[MS2] Ga2BP3 [P3m1], biaxial ε_∥ = -1.5%, (0001) plane: volume = 17.2 Å³ per atom